We ran r2SCAN+U on BaMnO3 (space group P63cm, No. 185) and found that its shear modulus μ is 34 GPa and its elastic modulus is 88 GPa.